Simulation summary

| crystal | symmetry | system | method | result |
|---|---|---|---|---|
| HfZrN2 | P4/mmm | - | LDA | mean atomic volume 11.4 Å^3/atom |
| (110) InGaS3 surface | C2/m | t_film = 11.0 Å | LDA | electron affinity 5.49 eV |